Calculated properties

Compound, Symmetry, System, Functional, Remark, γ_surf [J/m2]
(10-10)-oriented KRhTe2 surface, "P-3m1, trigonal", d_slab = 10.6 Å, r2SCAN+D3(BJ), -, 0.60
(0001)-oriented Sc3Zr surface, "P63/mmc, hexagonal", d_slab = 10.1 Å, r2SCAN, -, 1.45
(11-20)-oriented NaLuPo2 surface, "R-3m, rhombohedral", d_slab = 4.4 Å, HSE06, -, 0.33
(110)-oriented Sn2Zr3Se8 surface, "C2/m, monoclinic", d_slab = 13.3 Å, HISS, doubtful: it includes the strain energy of another functional's geometry, 0.37
(001)-oriented NbW surface, "P4/nmm, tetragonal", d_slab = 19.4 Å, PET-OMAD-S (machine-learned potential), -, 2.82
(010)-oriented CdSn5Se6 surface, "C2/m, monoclinic", d_slab = 6.3 Å, PBEsol, -, 0.50
(111)-oriented Cs2PoI6 surface, "Fm-3m, cubic", d_slab = 6.8 Å, PBEsol, -, 0.06
(010)-oriented Rh5Si3 surface, "Pbam, orthorhombic", d_slab = 15.2 Å, r2SCAN, -, 2.03
ScTiIr, Pnma, "(100) surface, 9.7 Å film", r2SCAN, -, 1.91
(101)-oriented Ga2SnBi2 surface, "I4/mmm, tetragonal", d_slab = 3.7 Å, PBEsol, -, 0.55
(110)-oriented Cs2KIrH6 surface, "Fm-3m, cubic", d_slab = 12.4 Å, HSE06, -, 0.30
(001)-oriented Zr3Sn surface, "Cmcm, orthorhombic", d_slab = 10.3 Å, HSE06, doubtful: it includes the strain energy of another functional's geometry, 1.64
(101)-oriented Sr2Sb2Te surface, "I4/mmm, tetragonal", d_slab = 4.2 Å, SevenNet-l3i5 (machine-learned potential), -, 0.22
BaAu6Ge, R-3m, "(11-20) surface, 10.2 Å film", r2SCAN, -, 0.79
MgTaRh2, P4/mmm, "(110) surface, 10.7 Å film", HSE06, doubtful: it includes the strain energy of another functional's geometry, 1.89
(100)-oriented CaPdGa2Ge surface, "I4mm, tetragonal", d_slab = 4.1 Å, r2SCAN, -, 1.02